r2SCAN+rVV10 predicts that a shorted capacitor of polar (Pca21) Hf0.5Zr0.5O2 (111) between Ru(0001) electrodes (6 cation planes thick, ordered alloy, hcp Ru strained to fit the film, abrupt single-domain model, polarization counted from cubic fluorite, with 1/2 O added for each outermost cation at its top interface) (remark: not checked against measurements) has an interface-averaged electron Schottky barrier in the up-polarized state minus that in the down-polarized state of -0.03 eV, an areal energy difference ΔE/A (polarised up minus polarised down) of -0.53 J/m^2 and a top-electrode bias that makes the up and down polarization states degenerate, to first order of 0.78 V. r2SCAN+rVV10 predicts that the short-circuited W(110)/Pca2_1-Hf0.5Zr0.5O2(001)/W(110) heterostructure (8 cation planes thick, ordered alloy, bcc W strained to fit the film, single domain, polarization counted from cubic fluorite, with Si in place of all the outermost cations at its top interface) (remark: not checked against measurements; an interface reacted) has an interface-averaged electron Schottky barrier in the up-polarized state minus that in the down-polarized state of -0.50 eV, an areal energy difference ΔE/A (polarised up minus polarised down) of 0.18 J/m^2 and a top-electrode bias that makes the up and down polarization states degenerate, to first order of -0.17 V. LDA on r2SCAN+rVV10 geometries gives a short-circuited Pt(111)/wurtzite Al0.67Sc0.33N(0001)/Pt(111) capacitor (8 cation planes thick, ordered alloy with zigzag chains of the rarer cation, fcc Pt strained to fit the film, abrupt single-domain model, with 1/3 N added for each outermost cation at its top interface) (remark: not checked against measurements) an interface-averaged electron Schottky barrier in the up-polarized state minus that in the down-polarized state of -0.17 eV and an areal energy difference ΔE/A (polarised up minus polarised down) of -0.26 J/m^2. TASK on r2SCAN+rVV10 geometries gives the short-circuited Mo(110)/Pca2_1-Hf0.5Zr0.5O2(001)/Mo(110) heterostructure (8 cation planes thick, ordered alloy, bcc Mo strained to fit the film, single domain, polarization counted from cubic fluorite, with Si in place of all the outermost cations at its top interface) (remark: not checked against measurements; an interface reacted) an interface-averaged electron Schottky barrier in the up-polarized state minus that in the down-polarized state of -0.32 eV. PBEsol on r2SCAN+rVV10 geometries gives a metal-ferroelectric-metal stack of (001)-oriented P4mm PbTiO3 and Pt(001) electrodes at zero bias (17 cation planes thick, ending in TiO2, fcc Pt strained to fit the film, abrupt single-domain model, with Zr in place of all the outermost cations at its top interface) (remark: not checked against measurements; a band edge is near the Fermi level in r2SCAN+rVV10, so carriers may spill into the film) an interface-averaged electron Schottky barrier in the up-polarized state minus that in the down-polarized state of 0.83 eV.